Calculated properties

SOF2 (P21/c), (20-1) surface by r²SCAN+rVV10 → surface energy per unit area 0.15 J m-2
W7N (I4/m), (001) surface by DFT-r2SCAN → surface energy per unit area 3.30 J m-2
Ti2Ta2O9 (I41/amd), (103) surface by DFT-r2SCAN → surface energy per unit area 0.97 J m-2
Zr₃Nb₂Ge₃ (P6₃/mcm, No. 193), (101̄0) surface plane by DFT-r2SCAN → surface energy per unit area 2.09 J m-2